Simulation summary

| Formula | Case | Functional | Remark | Length of the Cl–B bond [Å] | Height along the surface normal, measured from the adsorbate-free slab's topmost heavy atom [Å] |
|---|---|---|---|---|---|
| clean Ge(100)-p(2×2) with buckled dimers | Cl atom (bonded to B; one of 2 alike) of intact adsorbed BCl3, adsorption density 0.78 nm⁻² | r2SCAN+rVV10 | partly dissociated, with a bond stretched by over 18%; at best metastable, as a reacted form is lower | 1.79 | 2.9 |